DFT (PBEsol) predicts that KCrSe2 (space group R3m) has an E_form of -0.79 eV atom⁻¹. MACE-MPA-0 (machine-learned potential) gives orthorhombic Ti4CN3 (space group Pmmm) an E_form of -1.59 eV atom⁻¹. DFT (PBE) predicts that trigonal Re4S5Se3 (space group P3m1) (remark: doubtful: it includes the strain energy of another functional's geometry) has an E_form of -0.16 eV atom⁻¹. r2SCAN+D3(BJ) gives monoclinic Hg3S2Te (space group C2) (P1 configuration, 13% heteroatomic pairs) (remark: doubtful: it includes the strain energy of another functional's geometry) an E_form of -0.21 eV atom⁻¹.